First-principles data

1. Y2MgRh5Ge2 (P4/mbm): r²SCAN resistivity–mean free path product along the worst axis 56.5 ×10⁻¹⁶ Ω m²
2. Mn3TeS8 (R-3m): r²SCAN with spin–orbit coupling spin magnetisation 0.44 T
3. CsVPS5 (P-1): r²SCAN+rVV10 electron m* (∥ a) 1.5 m0, electron mass 15° off the [011] direction 40 m0
4. V12PtGe3 (Pmmm): r²SCAN shortest V–V bond length 2.28 Å, shortest V–Ge distance 2.62 Å, shortest V–Pt distance 2.63 Å